Simulation summary

[optB88-vdW//rev-vdW-DF2] Rh(CH₂CHCH₂)₃ on NH-precovered Rh(211) (7.9 NH/nm²), periodic surface cell of 1.78 square nanometres (remark: the same calculation in rev-vdW-DF2 missed its lab check on clean surfaces; an adsorbed state may be short-lived; it may split as it lands): change in adsorption energy from the clean surface (positive if weaker) = 2.30 eV
[r²SCAN+rVV10//rev-vdW-DF2] Ni(CO)4 adsorbed on Ni/Si-terminated NiSi(111) precovered with 3.5 CH3 per nm², 1.16 nm² cell (remark: the same calculation in rev-vdW-DF2 missed its lab check on clean surfaces; an adsorbed state may be short-lived; it binds differently on the clean surface): change in adsorption energy from the clean surface (positive if weaker) = 1.04 eV